compound & system & functional & remark & result \\
\hline
reaction Ru(acac)2(CO)2* → Ru(acac)2(CO)* + CO* on Ru(0001) precovered with 5.7 NH per nm² & 1.59 nm² cell, acac: acetylacetonate & harmonic transition-state theory on r²SCAN+rVV10//rev-vdW-DF2 & the same calculation in rev-vdW-DF2 missed its lab check on clean surfaces' barriers; may be too fast, as any rise to the separated fragments isn't counted & log10 of the forward rate constant in s⁻¹ at 200 °C 10.8; log10 of the forward rate constant in s⁻¹ at 300 °C 11.1; log10 of the forward rate constant in s⁻¹ at 400 °C 11.3 \\
amorphous InGaZnO$_4$ cooled from the melt at 3 K/ps & O atom (bonded to 1 Ga and 3 Zn; 3.21 Å from the defect) at an O vacancy (charge 0; the missing O was bonded to 1 In, 1 Ga and 2 Zn; nearest metals In at 1.5 Å, Ga at 1.8 Å, Zn at 2.2 Å, Zn at 2.7 Å and Ga at 3.5 Å) & LAK on r²SCAN geometries & such values missed their lab check; a learned potential made the glass; includes a lasting rearrangement of the glass & ¹⁷O quadrupolar coupling constant C_Q -2.68 MHz \\
C6* (chain) → CCCCC* + C* on Ir(111) & chain-C6: a chain of bare carbon atoms & harmonic transition-state theory on optB88-vdW//rev-vdW-DF2 & the same calculation in rev-vdW-DF2 missed its lab check on barriers & log10 of the forward rate constant in s⁻¹ at 200 °C -2.4; log10 of the forward rate constant in s⁻¹ at 300 °C 0.3; log10 of the forward rate constant in s⁻¹ at 400 °C 2.3; log10 of the backward rate constant in site⁻¹ s⁻¹ at 300 °C and unit coverages 0.6 \\
2H-AlN & interstitial C & DFT-HSE06 & a lower state may be missing; the host's gap may be too narrow; this method missed its lab check & charge-state transition level (4+/2+) referenced to the VBM 0.71 eV; charge-state transition level (4+/2+) under the CBM 4.88 eV; charge-state transition level (2+/1+) referenced to the VBM 2.09 eV; charge-state transition level (2+/1+) under the CBM 3.51 eV; charge-state transition level (1+/0) referenced to the VBM 2.85 eV; charge-state transition level (1+/0) under the CBM 2.75 eV \\